Computed values

1. AuAg7Ca2P4 (#6): HSE N(E) within ~0.4 eV of EF 0.102 states/eV per atom
2. SnPb4S4Se (#8), (010) face, 6.3 Å film: DFT-LDA CBM depth below vacuum 4.04 eV
3. Al8Mo3 (#12), point defect W_Mo (11-fold site), 1 in 9: rev-vdW-DF2 (remark: doubtful: the average over energy may be far from the value at the Fermi level itself, and can even change the other way) N(E) within ~0.4 eV of EF 0.203 states/eV per atom
4. Sc3Cu3SiGe2 (P-62m), (10-10) surface, 5.6 Å film: GGA-PBEsol workfunction 3.38 eV